Calculated properties

Within r²SCAN, F bound to the N vacancy in Ti$_{2}$AlN in P6$_{3}$/mmc (F at a site neighboring 6 Ti) is found to have a lowest of the three local vibrational mode energies of F (host atoms fixed) of 39 meV, a second-lowest of the three local vibrational mode energies of F (host atoms fixed) of 39 meV and an energy of the highest of the three local vibrational modes of F in a frozen host lattice of 40 meV.
Within r²SCAN, F$_{i}$ in RuO$_{2}$ in P4$_{2}$/mnm (alternative low-energy site, F coordinated by 2 Ru and 4 O, host O displaced off lattice sites, 1.19 Å from the nearest ideal O site) (remark: run without spin, though r2SCAN would give the crystal moments) is found to have a lowest of the three local vibrational mode energies of F (host atoms fixed) of 34 meV, a second-lowest of the three local vibrational mode energies of F (host atoms fixed) of 54 meV and an energy of the highest of the three local vibrational modes of F in a frozen host lattice of 66 meV.
F bound to the C vacancy in W$_{2}$C in P$\bar{3}$1m (most favorable of the nonequivalent C sites, F surrounded by 6 W and 1 C atoms) was studied in r²SCAN, where its lowest of the three local vibrational mode energies of F (host atoms fixed) equals 33 meV, its second-lowest of the three local vibrational mode energies of F (host atoms fixed) equals 35 meV and its energy of the highest of the three local vibrational modes of F in a frozen host lattice equals 35 meV.
F bound to the V vacancy in VN in P$\bar{6}$m2 (2 V and 4 N around the fluorine atom) was studied in r²SCAN, where its lowest of the three local vibrational mode energies of F (host atoms fixed) equals 55 meV, its second-lowest of the three local vibrational mode energies of F (host atoms fixed) equals 60 meV and its energy of the highest of the three local vibrational modes of F in a frozen host lattice equals 86 meV.